Simulation summary

amorphous In-Zn mixed oxide with a molar In-to-Zn ratio of 2:1, In atom (bonded to 5 O; to 6 O without the defect; 2.04 Å from the defect) at an O vacancy (charge +2; the missing O was bonded to 3 In; nearest metals In at 2.0 Å, In at 2.0 Å, In at 2.2 Å, In at 3.4 Å and In at 3.4 Å) by DFT-r2SCAN (remark: not checked against measurements; a learned potential made the glass; without the cell's charged background, about 0.2 eV higher per unit of positive charge; with the core hole its sign may differ) → initial-state In 1s binding-energy shift (relative to its element's mean in the defect-free film) 0.00 eV, initial-state In 1s binding-energy shift (relative to the same atom without the defect) 0.17 eV
amorphous In-Ga oxide (In:Ga = 3:1), In atom (bonded to 5 O; to 6 O without the defect; 2.41 Å from the defect) at an O vacancy holding one H (charge +1; as H on metal; the missing O was bonded to 3 In and 1 Ga; nearest metals Ga at 2.0 Å, In at 2.1 Å, In at 2.2 Å, In at 2.4 Å and In at 3.6 Å) by DFT-r2SCAN (remark: not checked against measurements; a learned potential made the glass; without the cell's charged background, about 0.2 eV higher per unit of positive charge; with the core hole its sign may differ) → initial-state In 1s binding-energy shift (relative to its element's mean in the defect-free film) 0.17 eV, initial-state In 1s binding-energy shift (relative to the same atom without the defect) 0.21 eV
amorphous In-Ga mixed oxide with a molar In-to-Ga ratio of 1:1, In atom (bonded to 5 O and 1 H; to 6 O without the defect; 2.14 Å from the defect) at an O vacancy holding one H (charge -1; as H on metal; the missing O was bonded to 3 In and 1 Ga; nearest metals Ga at 1.5 Å, In at 2.4 Å, In at 2.4 Å, In at 2.5 Å and Ga at 3.6 Å) by DFT-r2SCAN (remark: not checked against measurements; a learned potential made the glass; it may ionize in a larger cell; metals trap two of the electrons, and in HSE06 such forms are almost never as stable as charge +1; without the cell's charged background, about 0.2 eV higher per unit of positive charge; with the core hole its sign may differ) → initial-state In 1s binding-energy shift (relative to its element's mean in the defect-free film) 0.24 eV, initial-state In 1s binding-energy shift (relative to the same atom without the defect) 0.03 eV
amorphous In-Zn mixed oxide with a molar In-to-Zn ratio of 5:1, In atom (bonded to 5 O; 2.61 Å from the defect) at interstitial H (charge +1; as a hydroxyl; nearest metals In at 2.6 Å, In at 2.6 Å, In at 2.6 Å, In at 2.8 Å and In at 3.4 Å) by DFT-r2SCAN (remark: not checked against measurements; a learned potential made the glass; without the cell's charged background, about 0.2 eV higher per unit of positive charge; with the core hole its sign may differ) → initial-state In 1s binding-energy shift (relative to its element's mean in the defect-free film) -0.03 eV, initial-state In 1s binding-energy shift (relative to the same atom without the defect) 0.28 eV